Computed values

1. Ru2TaNbO8 (Immm): MACE-MPA-0 (machine-learned potential) shear modulus (Hill average) 60.87 GPa, Young's modulus (Hill average) 165.9 GPa, highest zone-centre vibration of the computed cell 632.2 cm⁻¹, energy of mixing from RuNbO4 and RuTaO4 in the Cmmm structure -0.729 meV/atom
2. Al₅Ga₃PAs₇ (Cm): GFN1-xTB (tight binding) shear modulus (Hill average) 29.93 GPa, Young's modulus (Hill average) 77.62 GPa, highest zone-centre vibration of the computed cell 395.8 cm⁻¹, energy of mixing from Ga8PAs7 and Al8PAs7 in the Cm structure -28.71 meV/atom, Poisson's ratio (Hill average) 0.297, Vickers hardness (empirical estimate) 4.519 GPa
3. InBiSb₆Te₁₂ (Pm): PET-OMat-S+D3(BJ) (machine-learned potential) shear modulus (Hill average) 15.58 GPa, Young's modulus (Hill average) 40.14 GPa, highest zone-centre vibration of the computed cell 166.8 cm⁻¹, Poisson's ratio (Hill average) 0.288
4. rock-salt silver bromide (Fm-3m): DFT-LDA shear modulus (Hill average) 11.95 GPa, Young's modulus (Hill average) 33.60 GPa, elastic constant C11 94.74 GPa, elastic constant C12 41.84 GPa, elastic constant C44 6.56 GPa, Poisson's ratio (Hill average) 0.406; vs lab value: shear modulus = 8.7 GPa (isotropic-solid value), Young's modulus = 25.3 GPa, C11 = 56.2 GPa (rock salt, single crystal), C12 = 33 GPa (single crystal, 293 K, ultrasonic), C44 = 7.2 GPa (rock-salt, single crystal, 300 K), Poisson's ratio = 0.399
5. TaNbAsP (Pc): DFT (PBEsol) shear modulus (Hill average) 113.3 GPa, Young's modulus (Hill average) 285.4 GPa, Poisson's ratio (Hill average) 0.259
6. Cu₃NiAl₄ (Im-3m): MACE-MPA-0 (machine-learned potential) shear modulus (Hill average) 35.06 GPa, Young's modulus (Hill average) 96.96 GPa, highest zone-centre vibration of the computed cell 319.8 cm⁻¹, energy of mixing from NiAl and CuAl in the Pm-3m structure -14.89 meV/atom
7. NaLiTaNbO₆ (R3): MACE-MPA-0+D3(BJ) (machine-learned potential) shear modulus (Hill average) 66.49 GPa, Young's modulus (Hill average) 167.4 GPa, elastic constant C11 210.0 GPa, elastic constant C12 62.61 GPa, elastic constant C13 71.90 GPa, elastic constant C33 207.9 GPa
8. Zr3Si3N8 (R3): PET-OMat-S (machine-learned potential) shear modulus (Hill average) 73.29 GPa, Young's modulus (Hill average) 188.7 GPa, elastic constant C11 214.1 GPa, elastic constant C12 88.72 GPa, elastic constant C13 104.1 GPa, elastic constant C33 350.8 GPa
9. Mg₆SiSn₂ (Immm): PET-OMat-S (machine-learned potential) shear modulus (Hill average) 30.11 GPa, Young's modulus (Hill average) 73.73 GPa, highest zone-centre vibration of the computed cell 280.5 cm⁻¹, Poisson's ratio (Hill average) 0.225, longitudinal speed of sound in a polycrystal 5.243 km/s, transverse speed of sound in a polycrystal 3.125 km/s
10. NaLiH₄O₂Cl₂ (Cmcm): DFT (PBE) shear modulus (Hill average) 11.50 GPa, Young's modulus (Hill average) 29.17 GPa, highest zone-centre vibration of the computed cell 3396 cm⁻¹, Poisson's ratio (Hill average) 0.268, longitudinal speed of sound in a polycrystal 4.582 km/s, transverse speed of sound in a polycrystal 2.579 km/s
11. Ta₃Nb₂C₅ (C2/m): PET-OMat-S (machine-learned potential) shear modulus (Hill average) 174.8 GPa, Young's modulus (Hill average) 439.6 GPa, Poisson's ratio (Hill average) 0.257
12. TiWGe₂Si₂ (F222): PET-OMat-S (machine-learned potential) shear modulus (Hill average) 112.7 GPa, Young's modulus (Hill average) 276.2 GPa, Poisson's ratio (Hill average) 0.226, longitudinal speed of sound in a polycrystal 6.248 km/s, transverse speed of sound in a polycrystal 3.720 km/s, elastic Debye temperature 500.3 K
13. RuFe2Ni (P4/mmm): PET-OMat-S (machine-learned potential) shear modulus (Hill average) 52.92 GPa, Young's modulus (Hill average) 143.2 GPa, elastic constant C11 195.2 GPa, elastic constant C12 170.1 GPa, elastic constant C13 134.3 GPa, elastic constant C33 201.9 GPa
14. PtNiSn₂ (Pnnm): SevenNet-l3i5 (machine-learned potential) shear modulus (Hill average) 28.63 GPa, Young's modulus (Hill average) 79.46 GPa
15. Ti₃Pt₃GeSi₂ (P-62m): PET-OMat-S (machine-learned potential) shear modulus (Hill average) 62.97 GPa, Young's modulus (Hill average) 168.5 GPa, elastic constant C11 254.2 GPa, elastic constant C12 138.3 GPa, elastic constant C13 140.6 GPa, elastic constant C33 215.7 GPa
16. Hf3Nb2C5 (R-3m): PET-OMAD-S (machine-learned potential) shear modulus (Hill average) 162.7 GPa, Young's modulus (Hill average) 401.2 GPa, elastic constant C11 457.5 GPa, elastic constant C12 134.1 GPa, elastic constant C13 161.0 GPa, elastic constant C33 424.8 GPa
17. RbKTc₂O₈ (I-4): SevenNet-l3i5 (machine-learned potential) shear modulus (Hill average) 8.34 GPa, Young's modulus (Hill average) 21.31 GPa, highest zone-centre vibration of the computed cell 928.1 cm⁻¹, energy of mixing from KTcO4 and RbTcO4 in the I41/a structure 1.637 meV/atom, Poisson's ratio (Hill average) 0.277, longitudinal speed of sound in a polycrystal 2.901 km/s
18. In4PAs2Sb (Pmm2): DFT (PBE) (remark: doubtful) shear modulus (Hill average) 24.54 GPa, Young's modulus (Hill average) 62.68 GPa, Poisson's ratio (Hill average) 0.277, Vickers hardness (empirical estimate) 3.705 GPa, longitudinal speed of sound in a polycrystal 3.912 km/s, transverse speed of sound in a polycrystal 2.171 km/s
19. Ge2SeTe (Cm): DFT (PBEsol) shear modulus (Hill average) 34.13 GPa, Young's modulus (Hill average) 82.28 GPa, Poisson's ratio (Hill average) 0.205
20. YScAlN₃ (Pmmm): PET-OMat-S (machine-learned potential) shear modulus (Hill average) 115.2 GPa, Young's modulus (Hill average) 285.9 GPa, highest zone-centre vibration of the computed cell 687.3 cm⁻¹
21. Mo3WPt6Au6 (I4mm): MACE-MPA-0 (machine-learned potential) shear modulus (Hill average) 44.27 GPa, Young's modulus (Hill average) 123.2 GPa, highest zone-centre vibration of the computed cell 162.6 cm⁻¹, energy of mixing from Mo2Pt3Au3 and W2Pt3Au3 in the P4mm structure -6.466 meV/atom
22. ZnIn₃Se₃S (Pm-3m): PET-OMat-S (machine-learned potential) shear modulus (Hill average) 21.70 GPa, Young's modulus (Hill average) 56.86 GPa, elastic constant C11 78.93 GPa, elastic constant C12 35.48 GPa, elastic constant C44 21.68 GPa, highest zone-centre vibration of the computed cell 158.6 cm⁻¹
23. In₂GaAlAsP₃ (Cm): DFT (PBEsol) shear modulus (Hill average) 37.92 GPa, Young's modulus (Hill average) 96.82 GPa, energy of mixing from In2GaAlAs4 and In2GaAlP4 in the Cm structure 1.279 meV/atom, Poisson's ratio (Hill average) 0.277, Vickers hardness (empirical estimate) 5.726 GPa, longitudinal speed of sound in a polycrystal 5.283 km/s
24. CoPtNi (P3m1): SevenNet-0 (machine-learned potential) shear modulus (Hill average) 75.92 GPa, Young's modulus (Hill average) 206.5 GPa, elastic constant C11 379.8 GPa, elastic constant C12 200.2 GPa, elastic constant C13 162.5 GPa, elastic constant C33 402.8 GPa
25. Al5PAs4 (Imm2): PET-MAD-S 1.6 (machine-learned potential) shear modulus (Hill average) 41.35 GPa, Young's modulus (Hill average) 103.6 GPa, Poisson's ratio (Hill average) 0.253, Vickers hardness (empirical estimate) 6.243 GPa, longitudinal speed of sound in a polycrystal 6.023 km/s, transverse speed of sound in a polycrystal 3.463 km/s
26. Zr₄O₄TeS₃ (R3): MACE-MPA-0 (machine-learned potential) shear modulus (Hill average) 40.37 GPa, Young's modulus (Hill average) 108.6 GPa, highest zone-centre vibration of the computed cell 504.4 cm⁻¹, energy of mixing from ZrOS and ZrOTe in the P213 structure 37.86 meV/atom, Poisson's ratio (Hill average) 0.345, longitudinal speed of sound in a polycrystal 5.547 km/s
27. Cd₄ZnSe₅ (I-4m2): DFT (PBEsol) shear modulus (Hill average) 16.86 GPa, Young's modulus (Hill average) 45.86 GPa, elastic constant C11 81.46 GPa, elastic constant C12 33.01 GPa
28. MnFeNi₂ (I-4m2): MEAM (force field) shear modulus (Hill average) 60.96 GPa, Young's modulus (Hill average) 163.1 GPa, elastic constant C11 220.3 GPa, elastic constant C12 152.4 GPa, elastic constant C13 134.1 GPa, elastic constant C33 225.4 GPa
29. Fe₂TeS₃ (Pm): SevenNet-l3i5 (machine-learned potential) shear modulus (Hill average) 53.25 GPa, Young's modulus (Hill average) 138.4 GPa, highest zone-centre vibration of the computed cell 417.4 cm⁻¹, energy of mixing from FeTe2 and FeS2 in the Pnnm structure 92.76 meV/atom, Poisson's ratio (Hill average) 0.299, longitudinal speed of sound in a polycrystal 5.570 km/s
30. Ru₃Co₄ (C2/m): PET-OMat-S (machine-learned potential) shear modulus (Hill average) 129.6 GPa, Young's modulus (Hill average) 312.5 GPa, Poisson's ratio (Hill average) 0.206, longitudinal speed of sound in a polycrystal 5.732 km/s, transverse speed of sound in a polycrystal 3.489 km/s, elastic Debye temperature 501.0 K
31. Mg₆AlB₃S₁₂ (Pm): PET-MAD-S 1.6 (machine-learned potential) shear modulus (Hill average) 28.48 GPa, Young's modulus (Hill average) 73.39 GPa, highest zone-centre vibration of the computed cell 823.6 cm⁻¹, energy of mixing from Mg3B2S6 and Mg3Al2S6 in the Pnnm structure 9.831 meV/atom, Poisson's ratio (Hill average) 0.289, longitudinal speed of sound in a polycrystal 6.390 km/s
32. CoNiTe₄ (P-3m1): MACE-MPA-0 (machine-learned potential) shear modulus (Hill average) 19.75 GPa, Young's modulus (Hill average) 52.09 GPa, elastic constant C11 112.7 GPa, elastic constant C12 48.25 GPa, elastic constant C13 27.99 GPa, elastic constant C33 47.76 GPa